Calculated properties

We ran r2SCAN+SOC on the point defect Sb_Ge (site 3 of 3) in trigonal SnSi5Ge6 (#157) (site fraction 1/18) (remark: doubtful: it includes the strain energy of another functional's geometry) and found that its substitution energy is 0.88 eV.

We ran GGA-PBE on Ag substituting for Ni in LuNi2B2C (I4/mmm) (1 in 10) and found that its substitution energy is 2.04 eV.

We ran rSCAN on the point defect Se_Bi (next to 2 La, 7 Li and 1 Y) in monoclinic Li6LaYBi4 (#10) (site fraction 1/8) (remark: doubtful: it includes the strain energy of another functional's geometry) and found that its substitution energy is -1.24 eV.

We ran PET-OMat-S (machine-learned potential) on Br substituting for Te (site 1 of 2) in Zr2SSeTe2 (P3m1) (1 in 8) (remark: doubtful: it includes the strain energy of another functional's geometry) and found that its substitution energy is -1.21 eV.

We ran r²SCAN on the point defect As_Sn in monoclinic SnSi3 (#12) (site fraction 1/8) (remark: doubtful: it includes the strain energy of another functional's geometry) and found that its substitution energy is -0.51 eV.

We ran GGA-PBEsol on the point defect Bi_Si in monoclinic Pt2GeSi (#11) (site fraction 1/8) and found that its substitution energy is 2.20 eV.

We ran MACE-MPA-0 (machine-learned potential) on the point defect La_Ba in hexagonal BaAu5 (#191) (site fraction 1/6) and found that its substitution energy is 0.03 eV.

When the point defect Si_Al (site 1 of 2) in monoclinic Ga3Al2N5 (#8) (site fraction 1/6) is calculated with GGA-PBEsol, the substitution energy is 1.90 eV.